Computed values

| formula | system | method | remark | quadrupole coupling C_Q of ¹⁷O [MHz] |
|---|---|---|---|---|
| amorphous InGaZnO4 | O atom (bonded to 1 Ga and 2 Zn; 3.64 Å from the defect) at interstitial H (charge +1; as a hydroxyl; nearest metals In at 2.5 Å, Ga at 2.5 Å, Zn at 2.5 Å, In at 2.5 Å and In at 3.0 Å) | HSE06 on r2SCAN geometries | such values missed their lab check; a learned potential made the glass; the sign means little, as η is near 1 | 3.01 |